First-principles data

According to DFT (PBEsol), Zr3TaC4 (space group R-3m) has a unit cell dimension a of 3.257 angstrom and a lattice parameter c of 31.99 angstrom. According to DFT (PBE), the (001) surface of Ca2VN3 (space group C2/c) (5.7 Å film) (remark: doubtful: it includes the strain energy of another functional's geometry) has a surface energy σ of 1.09 J/m^2.